{"compound": "As vacancy near the interface of Al2O3 on cation-terminated In0.5Ga0.5As(001)", "system": "d = 4.9 Å from interface 1 on the In0.5Ga0.5As side, upper In0.5Ga0.5As (001) face with cation termination contacting Al2O3, 2×Ga + 2×In coordination", "method": "r2SCAN meta-GGA", "remark": "one site in one model; one charge is only metastable; the defect moves or rebonds away from this site; the same calculation in HSE06 missed its lab check", "ε(-1/-3) − E_VBM, In0.5Ga0.5As [eV]": 0.89}